Calculated properties

Crystal  Symmetry  Method  Remark  Result
SrLaAuS3  P21/m  DFT-HSE06  -  calculated minimum direct energy gap 1.10 eV; calculated band gap including spin-orbit coupling 1.05 eV; calculated direct band gap with SOC 1.05 eV
Al1 Ba2 Co2 F11  P3_2, No. 145  DFT-HSE06  -  calculated minimum direct energy gap 4.98 eV
LiErO2  P21/c  GW (G0W0@r²SCAN)  4f levels left out  calculated minimum direct energy gap 6.62 eV; Z(VBM) 0.78; quasiparticle weight at the conduction band minimum 0.85
MgZnW2N4  P-3m1  DFT-HSE06  -  calculated minimum direct energy gap 2.64 eV; calculated band gap including spin-orbit coupling 1.22 eV; calculated direct band gap with SOC 2.44 eV
Ba2 Ga1 Sc1 Se5  Cmc2_1, No. 36  DFT-HSE06  -  calculated minimum direct energy gap 2.06 eV; calculated band gap including spin-orbit coupling 1.94 eV; calculated direct band gap with SOC 1.94 eV
Cd1 O6 P2 Rb2  R-3m, No. 166  DFT-HSE06  -  calculated minimum direct energy gap 5.24 eV; calculated band gap including spin-orbit coupling 5.02 eV
F6 Fr1 Ir1  C2/m, No. 12  DFT-HSE06  -  calculated minimum direct energy gap 1.99 eV
Cr1 Ge1 K1 S3  P2_1/m, No. 11  DFT-HSE06  -  calculated minimum direct energy gap 1.64 eV
Fe2 O8 P2 Zn1  C2/c, No. 15  DFT-HSE06  -  calculated minimum direct energy gap 3.26 eV
InAl4Te7  Pmn21  r²SCAN+rVV10  -  calculated minimum direct energy gap 0.37 eV; calculated band gap including spin-orbit coupling 0.19 eV
NaZn(CO3)(OH)  Pc  DFT-HSE06  -  calculated minimum direct energy gap 5.62 eV; calculated band gap including spin-orbit coupling 5.62 eV
C7H5CdN3S2  P2_1/c, No. 14  DFT-HSE06  -  calculated minimum direct energy gap 4.32 eV; calculated band gap including spin-orbit coupling 4.31 eV
CsRb3Ag2Sb2  Pm  DFT-HSE06  -  calculated minimum direct energy gap 1.70 eV; calculated band gap including spin-orbit coupling 1.68 eV; calculated direct band gap with SOC 1.68 eV
Br2 H6 N2 Pb1  C2/m, No. 12  DFT-HSE06  -  calculated minimum direct energy gap 4.24 eV; calculated band gap including spin-orbit coupling 3.55 eV; calculated direct band gap with SOC 3.79 eV
Br1 Co1 O2 Sr1  Cmcm, No. 63  DFT-HSE06  -  calculated minimum direct energy gap 3.53 eV
Br2 Cs1 Rb1  P4/mmm, No. 123  DFT-HSE06  -  calculated minimum direct energy gap 5.66 eV; calculated band gap including spin-orbit coupling 5.47 eV; calculated direct band gap with SOC 5.47 eV
K6FeCl8  Immm  DFT-HSE06  -  calculated minimum direct energy gap 3.92 eV
As4 Cd2 Si1 Sn1  I-4, No. 82  DFT-HSE06  -  calculated minimum direct energy gap 0.92 eV; calculated band gap including spin-orbit coupling 0.83 eV; calculated direct band gap with SOC 0.83 eV
Cl6 K2 Pa1  C2/m, No. 12  DFT-HSE06  -  calculated minimum direct energy gap 3.41 eV
Na2YBiS4  P2/m  DFT-r2SCAN  -  calculated minimum direct energy gap 2.58 eV; calculated band gap including spin-orbit coupling 1.92 eV
Cr1 Cs1 Pu1 S3  Cmcm, No. 63  DFT-HSE06  -  calculated minimum direct energy gap 0.85 eV
C24H24MnN6O10  P-1, No. 2  DFT-HSE06  -  calculated minimum direct energy gap 3.41 eV
As1 F3 Hg2  P-1, No. 2  r²SCAN+rVV10  -  calculated minimum direct energy gap 1.65 eV; calculated band gap including spin-orbit coupling 0.67 eV
Ge2 O5 Sr1  P-1, No. 2  GW (G0W0@r²SCAN)  -  calculated minimum direct energy gap 5.20 eV; Z(VBM) 0.78; quasiparticle weight at the conduction band minimum 0.84; calculated band gap including spin-orbit coupling 5.15 eV; calculated direct band gap with SOC 5.20 eV
Cs3 I6 In1 Rb2  C2/m, No. 12  r²SCAN+rVV10  -  calculated minimum direct energy gap 3.65 eV; calculated band gap including spin-orbit coupling 3.56 eV
Br3 Cl1 Li4  Pmn2_1, No. 31  DFT-HSE06  -  calculated minimum direct energy gap 6.35 eV; calculated band gap including spin-orbit coupling 6.20 eV; calculated direct band gap with SOC 6.20 eV
Cl1 F4 Na5  C2/m, No. 12  DFT-r2SCAN  -  calculated minimum direct energy gap 5.26 eV
KLiSn2Cl6  P1  r²SCAN+rVV10  -  calculated minimum direct energy gap 3.41 eV; calculated band gap including spin-orbit coupling 3.37 eV
CrV2O7  Pa-3  DFT-HSE06  -  calculated minimum direct energy gap 2.01 eV
Cs2 Ge1 O13 P4  P-1, No. 2  DFT-HSE06  -  calculated minimum direct energy gap 6.55 eV; calculated band gap including spin-orbit coupling 6.53 eV
CaPuCl6  R-3  r²SCAN+U  -  calculated minimum direct energy gap 1.58 eV; calculated band gap including spin-orbit coupling 1.64 eV
defect chalcopyrite ZnGa2S4  -  GW (G0W0@r²SCAN)  -  calculated minimum direct energy gap 3.99 eV; Z(VBM) 0.78; quasiparticle weight at the conduction band minimum 0.81; calculated band gap including spin-orbit coupling 3.96 eV; calculated direct band gap with SOC 3.96 eV